- F_O in a-InGaZnO4 (cooling rate 3 K/ps), O site originally coordinated by three In at 2.06, 2.09 and 2.10 Å, Fermi level at the CBM, relative to ½F2 and ½O2: DD-PBE0 (remark: a learned potential made the glass; not checked against measurements; one site in one model) formation energy (charge +1) -0.50 eV, formation energy (charge -1) -0.66 eV
- V_O containing one H in a-In2O3, averaged over sites, EF = CBM, ½O2 and ½H2 references: DFT-HSE06 (remark: a learned potential made the glass; not checked against measurements; only 7 of 21 sites gave a value; some of its traps are shallow in r2SCAN, and may ionise in a larger cell) formation energy (charge -1) 4.71 eV
- CHCHCHCHCCHO adsorbed on Ir(211): RPBE//rev-vdW-DF2 (remark: the same calculation in rev-vdW-DF2 missed its lab check) formation energy (against CH4(g), H2O(g) and H2(g)) 7.16 eV
- an O vacancy near the interface of amorphous Al2O3 on amorphous In3GaZn2O8, 1.1 Å into the amorphous In3GaZn2O8 from interface 1, at a site bonded to 1 Ga + 1 In + 1 Zn, Fermi level at the VBM of amorphous In3GaZn2O8, against O2 molecules: DFT-HSE06 (remark: one site in one model; a lower structure may be missing; not checked against measurements) formation energy (charge +2) -2.40 eV
- fluorine substituting for oxygen in amorphous indium zinc oxide with In:Zn = 1:3, averaged over sites, EF = CBM, ½F2 and ½O2 references: DFT-r2SCAN (remark: a learned potential made the glass; not checked against measurements; the sites that gave a value needn't be typical; some sites trap no further electrons; some of its traps are shallow in r2SCAN, and may ionise in a larger cell) formation energy (charge -1) 1.54 eV
- cyclo-[C(CH(CH3)2)CH2CH2CH(CH3)CH2CH2] on Ru(0001): r2SCAN+rVV10//rev-vdW-DF2 (remark: the same calculation in rev-vdW-DF2 missed its lab check; some starts fell apart, so it may be short-lived) formation energy (against CH4(g) and H2(g)) 6.46 eV
- atomic Al adsorbed on Al-terminated RuAl(100) precovered with 20.5 O per nm², in-plane cell area 1.07 nm²: optB88-vdW//rev-vdW-DF2 (remark: the same calculation in rev-vdW-DF2 missed its lab check on clean surfaces; the surface itself rearranges; an adsorbed state may be short-lived; the layer has a lower arrangement that the search missed; may include a further rebuilding of the surface) formation energy (against Al(s)) -2.75 eV, change in adsorption energy from the clean surface (positive if weaker) -3.43 eV
- CH3NC(CH3)NC adsorbed on the Al/Ni termination of NiAl(110): optB88-vdW//rev-vdW-DF2 (remark: the same calculation in rev-vdW-DF2 missed its lab check) formation energy (against CH4(g), NH3(g) and H2(g)) 4.68 eV
- CH2CCHCCH2 adsorbate on the aluminum-terminated (001) face of θ-CuAl2: r2SCAN+rVV10//rev-vdW-DF2 (remark: the same calculation in rev-vdW-DF2 missed its lab check) formation energy (against CH4(g) and H2(g)) 5.88 eV
- F on O's site in amorphous In-Ga-Zn oxide (In:Ga:Zn = 2:1:2), at an O site originally bonded to Zn at 2.03 Å, Zn at 2.08 Å, In at 2.11 Å, In at 2.25 Å, Fermi level at the conduction band minimum, against ½F2 and ½O2: DFT-r2SCAN (remark: a learned potential made the glass; not checked against measurements; one site in one model; includes a lasting rearrangement of the glass) formation energy (charge +1) -1.48 eV
- CHCHCHCHCHCC on the (111) surface of copper: RPBE//rev-vdW-DF2 (remark: the same calculation in rev-vdW-DF2 missed its lab check) formation energy (against CH4(g) and H2(g)) 12.19 eV
- BH2 adsorbed on Mo(110) precovered with 1.7 (CH3)3CN per nm², 1.75 nm² cell: r2SCAN+rVV10//rev-vdW-DF2 (remark: the same calculation in rev-vdW-DF2 missed its lab check on clean surfaces) formation energy (against BH3(g) and H2(g)) -2.76 eV
- CNH2–ScSi(010) adsorption system (scandium/silicon surface termination, Miller indices in the c < a < b setting): RPBE//rev-vdW-DF2 (remark: the same calculation in rev-vdW-DF2 missed its lab check; the program warned about an electronic state) formation energy (against CH4(g), NH3(g) and H2(g)) 2.48 eV
- cyclo[C(CH3)(O)CHCHCHCH]* on Rh(211): rev-vdW-DF2 (remark: this method missed its lab check) formation energy (against CH4(g), H2O(g) and H2(g)) 4.87 eV
- an N vacancy near the interface of Si3N4 on Si(001), 0.3 Å into the amorphous Si3N4 from interface 1, at a site bonded to 3 Si, Fermi level at the VBM of Si, against N2 molecules: DFT-r2SCAN (remark: one site in one model; the defect moves or rebonds away from this site; not checked against measurements) formation energy (charge -1) 3.38 eV
- Si vacancy near the SiO2-covered polar faces of 4H-SiC, 3.8 Å into the 4H-SiC from interface 2, the C face, (000-1), of 4H-SiC against SiO2, at a site bonded to 4 C, Fermi level at the VBM of 4H-SiC, against Si: HISS (remark: one site in one model; not checked against measurements) formation energy (charge -1) 9.94 eV, formation energy (charge -2) 12.81 eV, formation energy (charge -3) 16.19 eV, formation energy (charge -4) 20.13 eV